DFT results

Within optB88-vdW//rev-vdW-DF2, the reaction Ni(dmap)2* → Ni(dmap)* + dmap* on Ni/Si-terminated NiSi(111) (dmap: 1-dimethylamino-2-propoxide) (remark: this method puts whole depositions too far uphill) is found to have a reaction energy for separately adsorbed reactants and products of -1.07 eV.
An O atom (bonded to 2 Ga and 2 Zn; 2.88 Å from the defect) at an O vacancy (charge 0; the missing O was bonded to 2 Ga and 1 Zn; nearest metals Ga at 1.5 Å, Ga at 1.7 Å, Zn at 2.5 Å, Ga at 3.5 Å and Ga at 3.8 Å) in a-Ga-Zn-O (cation ratio Ga:Zn = 1:1) was studied in r²SCAN (remark: such values missed their lab check; a learned potential made the glass), where its oxygen-17 quadrupolar coupling C_Q equals 2.60 MHz and its asymmetry parameter η of the electric field gradient tensor equals 0.49.
An ordered monolayer of the thiol C12H10S (R-SH → RS* + ½ H2, R = biphenyl-4-yl) on clean Ni(111) (1-molecule cell, 3.21 molecules/nm²) was studied in rev-vdW-DF2 (remark: this kind of calculation missed its lab check; such changes were mostly too negative), where its coating-induced work function change equals -1.41 eV.
Within HSE, a boron antisite on the nitrogen site in h-boron nitride (net magnetization 1 μB (q = -1), 0 μB (q = -2)) (remark: such energies were too low in their lab check) is found to have a vertical photoionization energy for electron emission from charge state -2 of 2.08 eV and a vertical PL energy, valence band hole captured by the defect at q = -2 of 3.46 eV.
Within HSE06 on r2SCAN geometries, Nb_Zn-doped MgZnO<sub>2</sub> (Pmc21) at 6.25% site fraction, 1.3×10²¹ Nb/cm³ (ordered alloy, periodic dopants in charge state q = 0, undoped lattice parameters from r2SCAN, w/o SOC) (remark: this method missed its lab check) is found to have a shift of the absorption onset to higher energy on filling the rigid bands of the undoped host with as many electrons of 1.117 eV, an electron effective mass from the plasma frequency (undoped host, rigid bands, same n) of 0.488 m0 and an unscreened Drude plasma frequency of the pure host with equivalent rigid-band electron doping of 1.93 eV.
Within r2SCAN ΔSCF on HSE06 geometries, a Zn atom (bonded to 3 O at 1.90 to 2.04 Å and 1 N at 2.01 Å; bonded to the added N; 1.3 Å into the amorphous In3GaZn2O8 from the interface) at an O vacancy with added NH (charge +2; 0.4 Å into the amorphous In3GaZn2O8 from the interface) in a stack of HfO<sub>2</sub> on In<sub>3</sub>GaZn<sub>2</sub>O<sub>8</sub> (both amorphous) (remark: atoms' shifts narrowly missed their lab check; one small model of the interface; includes a wider rearrangement of the stack; the passivant doesn't stay bonded at the defect; a lower structure may be missing) is found to have a Zn 2p core-level shift with respect to the mean binding energy in the interior of a-In<sub>3</sub>GaZn<sub>2</sub>O<sub>8</sub> without the defect of 0.01 eV.
Within r2SCAN+rVV10, an unsupported 8-cation-layer (011) slab cleaved from ferroelectric o-HfO<sub>2</sub> (Pca21) (polar axis ∥ c, 1×2 cell (74 Å²), OH⁻ adsorption on the (+) face and H⁺ adsorption on the (−) face, 1 each per cell) (remark: not checked against measurements; includes the effect of the field from its faces' net charge; the bare film is only metastable) is found to have a reaction energy ΔE per +/− charge pair deposited on the surfaces of the adsorbate-free slab, with H<sub>2</sub>O as reactant (negative if downhill) of -3.480 eV.
Within r²SCAN, polar orthorhombic (Pca21) ZrO2 with Lu on 6.25% of the cation sites and compensating vacancies on 1.56% of the O sites (clamped to the polar phase's (111) plane at +2% biaxial strain, in its own lowest orientation, one quasi-random Zr30Lu2O63 cell) (remark: not checked against measurements) is found to have a shortest cell edge in the pseudocubic setting of 5.123 Å, an intermediate pseudocubic lattice constant of 5.152 Å and a largest of the three pseudocubic cell lengths of 5.331 Å.
Within r2SCAN + T-matrix, a vacancy on the O sublattice of ZnInGaO<sub>4</sub> (IGZO) (space group No. 160) (ordered arrangement assumed, charge q = +2, O-site local environment: 1 × Ga, 3 × Zn) (remark: not checked against measurements; the defect's scattering is probably a little low; a charged defect's resonance can depend on the cell's size; the real, disordered material conducts heat much less well; a lower structure may have been missed; this charge state may not be the stable one) is found to have a lowest frequency of resonant phonon scattering, identified from phase shifts, sharp or broad of 2.3 THz.
Within HSE, interstitial carbon near the interface between amorphous HfO<sub>2</sub> and the underlying amorphous InGaZn<sub>4</sub>O<sub>7</sub> (1.7 Å into the amorphous InGaZn4O7 from interface 2, bonded to 3 O at charge +4, bonded to 2 O + 1 Zn at charge +2, Fermi level at the VBM of amorphous InGaZn4O7, against graphite) (remark: one site in one model; not checked against measurements) is found to have a ΔE<sub>f</sub>, charge state +2 of -2.86 eV.
HF + Ti(OH)(OSiH<sub>3</sub>)<sub>3</sub> → SiH<sub>3</sub>(OH) + TiF(OH)(OSiH<sub>3</sub>)<sub>2</sub> (in water) (in pure water, 1 M undissociated molecules, continuum solvation only) was studied in LC-ωPBE-D3(BJ)/SMD//B3LYP-D4 (remark: checked against only a few measurements; the continuum hydrates HF too weakly), where its free energy of reaction ΔG<sub>r</sub> (T = 25 °C) equals -30.6 kJ mol⁻¹.
Within r2SCAN+rVV10, layered hexagonal (held flat) AlN with Mg on 6.25% of the cation sites and compensating vacancies on 2.08% of the N sites (stress-free, one quasi-random Al45Mg3N47 cell) is found to have a V/N<sub>cation</sub> of 19.67 Å3 and an axial ratio c/a of 1.246.